First-principles data

Li₂TiTeO₆ (Fm3̄m, no. 225) by r2SCAN (remark: doubtful) → hole conductivity effective mass (directional harmonic mean) 1.368 mₑ
ZrScFePd (I4/mmm, no. 139) by PET-OMat-S (machine-learned potential) → formation energy from the elements -0.49 eV/atom